DFT-PBEsol run on RuAl (Pm-3m), randomly placed Ru atoms on Al sites, 2.8 per 100 lattice sites, or 6% of the Al sites, begun with parallel moments finished: minimum interatomic distance r_min for Al-Al pairs = 2.90 Å, minimum interatomic distance r_min for Al-Ru pairs = 2.53 Å, minimum interatomic distance r_min for Ru-Ru pairs = 2.52 Å
HSE06-D3(BJ)//r²SCAN+rVV10 run on bare (111)B face of InAs reconstructed with 2×2 periodicity, neutral Zn atom on In's site, 1.92 nm² cell (remark: r2SCAN+rVV10 missed its lab check) finished: E(layer 2) − E(layer 6) = 0.05 eV, E_seg(6→4), negative = favourable = 0.04 eV
DFT-HSE06 run on unbroken Si-O bond near the interface of monoclinic HfO2(001) on top of amorphous SiO2, 0.6 Å into the amorphous SiO2 from interface 1, total charge 0, reaction: Si-O + HCl → Si-Cl + H-O (remark: one path at one site in one model; the bonds that change differ from those named; an end point may not be fully relaxed; not checked against measurements) finished: energy change from the isolated neutral site and gaseous HCl to the initial state = 0.15 eV, TS energy referenced to the separated reactants, neutral site and gas-phase HCl = 2.33 eV, FS energy referenced to the separated reactants, neutral site and gas-phase HCl = 1.51 eV
DFT-HSE06 run on C_O-H complex near the a-HfO2/a-In3GaZn2O8 interface, 0.5 Å into the amorphous In3GaZn2O8 from interface 1 (remark: one site in one model; the passivant doesn't stay bonded at the defect; this method missed its lab check) finished: isotropic part of the 69Ga hyperfine tensor at the atom with the largest spin, charge state +4 = 1878.8 MHz
RPBE run on Cl diffusion along the coherent interface of Rh(111) with Ru(0001), matched at 1:1 surface cells, rotated by 0°, Ru strained by -0.6% and -0.6% (remark: the same calculation in r2SCAN missed its lab check; an idealized interface) finished: activation energy for diffusion along [-101] (including any defect formation energy) = 2.52 eV, activation energy for diffusion along [1-21] (including any defect formation energy) = 2.52 eV, minimum activation energy over directions, referenced to bulk diffusion = -0.07 eV, Qgb,min − Q_bulk + E_seg = -0.20 eV
r²SCAN+rVV10 run on shorted metal-ferroelectric-metal structure of Pca2_1 Hf0.5Zr0.5O2(001) with O-terminated IrO2(100) as top and bottom electrodes, 8 cation planes thick, ordered alloy, rutile IrO2 strained to fit the film, abrupt single-domain model, polarization counted from cubic fluorite, with 1/2 O added and 1/2 H added for each outermost cation at its top interface, polarized away from the top interface (remark: not checked against measurements) finished: mid-film out-of-plane polarization as a fraction of the bulk value = 58 %
DD-PBE0 on HSE06 geometries run on HfO2 (Pca21), Zr on Hf's site next to interstitial O, charge +1, spin 1/2, about C1 symmetry, nucleus: Zr with 8 O at 2.05 to 2.30 Å, part of the defect, 2.2 Å from the atom with the most spin (remark: this charge is never the stable one; the electron may be partly the host's own) finished: ⁹¹Zr quadrupole coupling constant CQ = 36.7 MHz, net spin within the atom's Voronoi cell = -0.008 electrons
rev-vdW-DF2 run on surface reaction Ir(CH2CHCH2)(CO)3(ads) + O(ads) → Ir(CH2CCH2)(CO)3(ads) + OH(ads) on Ir(211) bearing 7.7 preadsorbed O per nm², 1.82 nm² cell (remark: this method missed its lab check on clean surfaces' barriers; the barrier may be too high, as the path starts above the reactants' lowest state; the clean surface was searched harder than the layer; the clean surface's cell may differ in width; the clean surface's value is doubtful) finished: difference in gas-referenced transition-state energy between the covered and clean surfaces (covered − clean) = 4.15 eV